Simulation summary

film of cubic LaAlO3(110) on ZrN(100); r²SCAN+rVV10 (remark: carriers leaked into the film; an idealized interface; this method failed its lab check); inverse interfacial capacitance density at fixed ionic positions 1.4 m²/F; clamped-ion EOT penalty 0.5 Å
film of cubic HfO2(110) (distorted by relaxation) on FeCo(110); r²SCAN+rVV10 (remark: an idealized interface; this method failed its lab check); inverse interfacial capacitance density at fixed ionic positions -0.5 m²/F; clamped-ion EOT penalty -0.2 Å
P21/c La2Si2O7(001) on P-6m2 WC(10-10); r²SCAN+rVV10 (remark: an idealized interface; this method failed its lab check); inverse interfacial capacitance density at fixed ionic positions 6.1 m²/F; clamped-ion EOT penalty 2.1 Å
P42/mnm MgF2(101) on P63/mmc Ru(0001); r²SCAN+rVV10 (remark: an idealized interface; this method failed its lab check); inverse interfacial capacitance density at fixed ionic positions -0.3 m²/F; clamped-ion EOT penalty -0.1 Å
Ia-3 La2O3(110) on Im-3m W(110); r²SCAN+rVV10 (remark: carriers leaked into the film; an idealized interface; this method failed its lab check); inverse interfacial capacitance density at fixed ionic positions -2.9 m²/F; clamped-ion EOT penalty -1.0 Å
film of MgF2(101) on Pd(111); r²SCAN+rVV10 (remark: an idealized interface; this method failed its lab check); inverse interfacial capacitance density at fixed ionic positions 1.5 m²/F; clamped-ion EOT penalty 0.5 Å
film of BaF2(111) on 1L-WS2; r²SCAN+rVV10 (remark: an idealized interface; this method failed its lab check); inverse interfacial capacitance density at fixed ionic positions 9.0 m²/F; clamped-ion EOT penalty 3.1 Å
R-3c AlF3(01-12) on Fm-3m NbN(100); r²SCAN+rVV10 (remark: an idealized interface; this method failed its lab check); inverse interfacial capacitance density at fixed ionic positions 2.0 m²/F; clamped-ion EOT penalty 0.7 Å
film of epitaxial SrTi0.25Zr0.75O3 on Ge(100), with 0 added O atoms; r²SCAN+rVV10 (remark: an idealized interface; not checked against measurements); inverse interfacial capacitance density at fixed ionic positions 8.4 m²/F; clamped-ion EOT penalty 2.9 Å
film of AlGaN2(010) on NiSi(011); r²SCAN+rVV10 (remark: an idealized interface; this method failed its lab check); inverse interfacial capacitance density at fixed ionic positions 0.0 m²/F; clamped-ion EOT penalty 0.0 Å
film of rhombohedral Ga2O3(0001) on Pd(111); r²SCAN+rVV10 (remark: an idealized interface; this method failed its lab check); inverse interfacial capacitance density at fixed ionic positions -1.5 m²/F; clamped-ion EOT penalty -0.5 Å
film of Si2N2O(100) on TiAl(101); r²SCAN+rVV10 (remark: an idealized interface; this method failed its lab check); inverse interfacial capacitance density at fixed ionic positions -3.2 m²/F; clamped-ion EOT penalty -1.1 Å